Computed values

[r²SCAN+rVV10] HfSn3O8 in Pmmm, substitutional Fe on the Sn site (FeSn) (site 2 of 3), 1 in 6 (remark: doubtful: the moment doesn't fit the electron count, so bands are partly filled on this k-mesh): calculated energy gap between occupied and unoccupied states = 0.000 eV
[DFT-r2SCAN] ordered Ta0.5Nb0.5Se4 (100) in P422, 17.7 Å film: calculated E_g = 0.00 eV
[PBE+D3(BJ)] α-titanium trichloride, nanosheet, 1 layer: mean distance to the closest neighbouring atom = 2.415 Å, geometric thickness (center to center of the outermost atoms) = 2.830 Å, lattice constant a = 5.950 Å
[DFT-PBE] NaLiTaNbS6 in R3 (remark: doubtful): average high-frequency dielectric constant = 12.73, directionally averaged long-wavelength refractive index = 3.567
[PW91] D019 Fe3Ga (0001), 8.2 Å film: workfunction = 4.64 eV
[DFT-PBEsol] ordered ZnSe0.2Te0.8 (100) in I-4, 18.9 Å film: mean distance to the closest neighbouring atom = 2.514 Å, distance between the top and bottom atomic planes of the slab = 18.60 Å, minimum distance between any two atoms = 2.320 Å
[DFT-PBEsol] RbZnBr3 (10-10) in P63/mmc, 12.7 Å film: surface energy = 0.09 J m-2
[DFT-PBEsol] stannous fluoride (SnF2) in Fm-3m, (111) surface plane, 10.0 Å film: CBM depth below vacuum = 2.70 eV
[DFT-r2SCAN] Ta2Ag in Cmmm, neutral Ta antisite on the Ag site (TaAg), 36-atom cell, Ag-rich: E_form = -1.17 eV
[DFT-PBE] Y2PtZn in P4/mmm, Ga substituting for Zn, 25% Ga: electronic DOS in a window of about ±0.4 eV centered on the Fermi energy = 0.605 states/eV per atom
[DFT-PBEsol] ordered Hg0.5Zn0.5S (11-20) in P3m1, 3.9 Å film: surface energy = 0.23 J m-2
[DFT-PBE] ordered W0.5Mo0.5Si2 (010) in Cmmm, 7.8 Å film (remark: doubtful: it includes the strain energy of another functional's geometry): surface energy = 2.39 J m-2